Computed values

* tetragonal YNiRuSi$_{2}$ in I$\bar{4}$m2, (001) surface: RPA, on RPBE's structures RPA adsorption energy of CO -1.37 eV
* monoclinic YTiNbO$_{6}$ in P2$_{1}$/c, ion: Cu, by: interstitial, directions: 1: r2SCAN (on a learned potential's structures, which DFT didn't relax again where its forces were small, with any size correction from that potential's own relaxations) interstitial Cu migration barrier along the lowest-energy path 0.73 eV
* trigonal Sr$_{3}$Al$_{3}$Ge$_{2}$SbO$_{14}$ in P321: r2SCAN enthalpy of formation -2.8 eV/atom
* tetragonal Re$_{2}$Al in I4/mmm, (001) surface: PBEsol E$_{surf}$ 3.0 J m-2
* tetragonal MgFeCrO$_{4}$ in P4$_{1}$22: r2SCAN+U calculated density 4.51 g/cm3, energy relative to competing phases -2 meV atom⁻¹
* orthorhombic Ca$_{23}$PtHf$_{4}$O$_{32}$ in Cmmm: r2SCAN K$_{0}$ 110 GPa
* tetragonal Cu$_{3}$Ag in P4/nmm, B in an interstitial position ($\mathrm{B_{i}}$): r2SCAN E$_{bind}$ (single B interstitial) -1.29 eV, effective volume of one added boron atom 10.1 Å^3, change in the cell's net magnetic moment due to a single boron interstitial 0.00 Bohr magnetons
* tetragonal Sr$_{16}$InRh$_{7}$Ta$_{8}$O$_{48}$ in I4/m, (110) surface: r2SCAN E$_{surf}$ 1.4 J m-2